Calculated properties

compound  symmetry  system  method  remark  migration barrier for O by vacancies in all three directions [eV]
potassium copper tantalum oxide K7CuTa8O24  No. 99  ion: O, by: vacancy, directions: 3  r²SCAN+U (on a learned potential's structures, which DFT didn't relax again where its forces were small, with any size correction from that potential's own relaxations)  here with no correction for the supercell's size  1.05